First-principles data

Within HSE03, the (11$\bar{2}$0) surface plane of rhombohedral AsTe$_2$Tl in #160 (4.2 Å thick film) is found to have a calculated band gap of 1.5 eV. Experiment gives bulk AsTe2Tl (amorphous) an optical gap of 0.62 eV (300 K).
A chromium dopant on a molybdenum site (site 1 of 2) in trigonal Mo$_2$N$_6$TaW$_3$ in #156 (25% Cr doping) was studied in GGA-PBEsol, where its density of states within about 0.4 eV of the Fermi level equals 0.637 states/eV per atom, its spin polarisation near the Fermi level equals 3.63 % and its net spin moment of the cell equals 1.936 μB.